At the r²SCAN on r²SCAN+rVV10 geometries level, a C atom (in CH3; bonded to 3 H, and to Zn of the surface) of reacted AlMe3 (split into C2H6Al (on O) and CH3 (on Zn)) on hydroxylated wurtzite ZnO(0001), with 5.6 bridging OH per nm² (coverage 0.92 per nm²) (remark: the slab has an unscreened polarization field; other products may be lower) shows a net Bader charge of the carbon atom in the ground state of -0.38 e, a Bader charge of C with the core hole (hole charge included) of -1.18 e and an adsorbate Bader electron gain in the core-hole state (overstates charge transfer) of 0.35.

At the r²SCAN on r²SCAN+rVV10 geometries level, a C atom (bonded to 2 C and 2 Co) of intact adsorbed dicobalt hexacarbonyl tert-butylacetylene on hydroxylated monoclinic ZrO₂ (1̄11) facet with 4.5 μ-OH groups per nm² (coverage 0.75 per nm²) (remark: at best metastable, as a reacted form is lower; less sure, as electrons probably drifted into a level that the hole pulls down) shows a Bader charge of C with the core hole (hole charge included) of -1.20 e and an adsorbate Bader electron gain in the core-hole state (overstates charge transfer) of 0.09.

At the r²SCAN on r²SCAN+rVV10 geometries level, a C atom (bonded to 3 H and C; one of 4 alike) of intact adsorbed Hf(NEtMe)4 on MgO(100) (clean surface) (coverage 0.71 per nm²) shows a net Bader charge of the carbon atom in the ground state of -0.10 e, a Bader charge of C with the core hole (hole charge included) of -1.10 e, an adsorbate Bader electron gain in the core-hole state (overstates charge transfer) of 0.12 and a max–min spread in initial-state C 1s chemical shifts among like atoms of 0.37 eV.

According to r²SCAN on r²SCAN+rVV10 geometries, a C atom (in C8H21N2Si; bonded to 2 H, N and C; C-N 1.46 Å, C-C 1.52 Å; one of 2 alike) of reacted SiH2(NEt2)2 (split into C8H21N2Si (on W) and H (on W)) on uncovered (110) face of tungsten (coverage 0.67 per nm²) (remark: other products may be lower; the hole is probably overscreened in this small cell; a charge-transfer final state, so the main line may lie higher) has a Bader charge of C with the core hole (hole charge included) of -0.73 e and an adsorbate Bader electron gain in the core-hole state (overstates charge transfer) of 0.51.

According to r²SCAN on r²SCAN+rVV10 geometries, a C atom (in C7H11NZr; bonded to 3 H and N; one of 2 alike) of the adsorbed product of the step O-H* + O-Zr(C5H5)(NMe2)2* → (O)2Zr(C5H5)(NMe2)* + HNMe2 (earlier: ZrCp(NMe2)3 binds at O-H and loses NMe2 as HNMe2) on hydroxyl-covered hexagonal La₂O₃(0001) bearing 10.0 OH groups per square nanometer (coverage 0.83 per nm²) (remark: one of several forms of this termination; the surface is metastable, as it has a lower form; the product may have lower forms) has a net Bader charge of the carbon atom in the ground state of 0.33 e and a max–min spread in initial-state C 1s chemical shifts among like atoms of 0.09 eV.

At the r²SCAN on r²SCAN+rVV10 geometries level, a C atom (in C8H21HfO4; bonded to 3 H and C; C-C 1.51 Å) of reacted Hf(OEt)4 (turned into C8H21HfO4 (with H from the slab, on Ru)) on H_fcc/Ru(0001) at θ_H = 1 (coverage 0.63 per nm²) (remark: other products may be lower) shows a net Bader charge of the carbon atom in the ground state of -0.05 e.

At the r²SCAN on r²SCAN+rVV10 geometries level, a C atom (bonded to 3 H and C) of intact adsorbed EtOH on hydroxylated monoclinic HfO₂ (001) facet with 7.6 μ-OH groups per nm² (coverage 0.95 per nm²) shows a net Bader charge of the carbon atom in the ground state of 0.04 e, a Bader charge of C with the core hole (hole charge included) of -1.12 e and an adsorbate Bader electron gain in the core-hole state (overstates charge transfer) of 0.08.

According to r2SCAN, the bound C–vacancy pair, with the vacancy on the Nb site, in NbSi₂ [P6₂22] (C next to 4 Si) has a C Bader charge of -2.52 e and a V_Bader(C) of 14.5 Å3.

At the r²SCAN on r²SCAN+rVV10 geometries level, a C atom (in C5H7O2; bonded to O and 2 C; one of 2 alike) of reacted acetylacetone (enol) (split into C5H7O2 (on Y) and H (on O)) on fluorinated (111)-oriented bixbyite Y₂O₃ surface with 3.1 μ-F per nm² (coverage 0.52 per nm²) (remark: other products may be lower) shows a net Bader charge of the carbon atom in the ground state of 0.84 e and a max–min spread in initial-state C 1s chemical shifts among like atoms of 0.07 eV.

At the r²SCAN on r²SCAN+rVV10 geometries level, a C atom (in C3H9O4Si; bonded to 3 H and O) of the adsorbed product of the step O-SiHMe(OEt)* + O3 → O-SiH(OEt)(OOOMe)* (earlier: SiHMe(OEt)2 binds at O-H and loses OEt as EtOH) on α-cristobalite SiO₂(101) with 4.9 Q³ silanols/nm² (coverage 0.61 per nm²) (remark: the product may have lower forms) shows a net Bader charge of the carbon atom in the ground state of 0.50 e, a Bader charge of C with the core hole (hole charge included) of -0.60 e and an adsorbate Bader electron gain in the core-hole state (overstates charge transfer) of 0.05.

At the r²SCAN on r²SCAN+rVV10 geometries level, a C atom (in CH3AlCl; bonded to 3 H and Al) of reacted AlMe2Cl (split into CH3AlCl (on Cu and O) and CH3O (with O from the slab, with no bond to the surface)) on Cu₂O(111) (clean surface) (coverage 0.81 per nm²) (remark: another termination may be more stable; the surface is metastable, as it has a lower form; other products may be lower) shows a net Bader charge of the carbon atom in the ground state of -0.72 e, a Bader charge of C with the core hole (hole charge included) of -1.38 e and an adsorbate Bader electron gain in the core-hole state (overstates charge transfer) of 0.14.

At the r²SCAN on r²SCAN+rVV10 geometries level, a C atom (in C4H10Ga; bonded to 2 H, C and Ga; one of 2 alike) of the adsorbed product of the step GaEt3 → GaEt2* + Et* on TiN(100) (clean surface) (coverage 0.86 per nm²) (remark: the product may have lower forms) shows a net Bader charge of the carbon atom in the ground state of -0.32 e, a Bader charge of C with the core hole (hole charge included) of -1.14 e, an adsorbate Bader electron gain in the core-hole state (overstates charge transfer) of 0.64 and a max–min spread in initial-state C 1s chemical shifts among like atoms of 0.13 eV.

According to r²SCAN on r²SCAN+rVV10 geometries, a C atom (bonded to 3 C) of intact adsorbed Ru(EtCp)2 on bare Cu(100) (coverage 0.99 per nm²) (remark: partly dissociated, with a bond stretched by over 18%) has a net Bader charge of the carbon atom in the ground state of -0.03 e, a Bader charge of C with the core hole (hole charge included) of -1.22 e and an adsorbate Bader electron gain in the core-hole state (overstates charge transfer) of 0.76.

According to r2SCAN, an additional C atom in a-Ru₇₂B₂₈ (in one cell, at the most stable site, with nearby atoms Ru 1.97, Ru 2.00, Ru 2.03, Ru 2.03, Ru 2.11 Å away) (remark: a most stable site has a host atom moved to another place, and a lower one may have been missed; a learned potential made the glass) has a net Bader charge of the carbon atom of -0.72 e, an estimated carbon partial volume v_C of 6.8 Å3 and a maximum host-atom displacement d_max (found for boron) of 2.40 Å.

According to r²SCAN on r²SCAN+rVV10 geometries, a C atom (bonded to 3 H and C) of intact adsorbed EtCOOH on hydroxylated anatase TiO₂(001) at a terminal OH coverage of 4.7 nm⁻² (coverage 0.78 per nm²) (remark: the real surface's full reconstruction is left out) has a net Bader charge of the carbon atom in the ground state of 0.03 e, a Bader charge of C with the core hole (hole charge included) of -1.08 e and an adsorbate Bader electron gain in the core-hole state (overstates charge transfer) of 0.10.

According to r²SCAN on r²SCAN+rVV10 geometries, a C atom (bonded to O and 2 C, and to Ge of the surface) of intact adsorbed acetylacetone (enol) on Si₀.₅Ge₀.₅(100)-p(2×2) (clean, asymmetric-dimer model) (coverage 0.82 per nm²) (remark: one random arrangement of the alloy) has a net Bader charge of the carbon atom in the ground state of 0.25 e, a Bader charge of C with the core hole (hole charge included) of -0.67 e and an adsorbate Bader electron gain in the core-hole state (overstates charge transfer) of 0.56.